According to scalar-relativistic r2SCAN, the isolated neutral Cr–Nb diatomic system (lowest electronic state found, spin-unrestricted) has a spin-squared expectation value ⟨S²⟩ at 1.2 Å of 0.75, a spin-squared expectation value ⟨S²⟩ at 1.3 Å of 0.75, a spin-squared expectation value ⟨S²⟩ at 1.4 Å of 0.75, a spin-squared expectation value ⟨S²⟩ at 1.5 Å of 0.75, a spin-squared expectation value ⟨S²⟩ at 1.6 Å of 0.80 and a spin-squared expectation value ⟨S²⟩ at 1.8 Å of 1.87.